Simulation summary

r2SCAN meta-GGA predicts that Cu5Sn4 (Pmm2, #25) has a bulk modulus B0 of 94 GPa.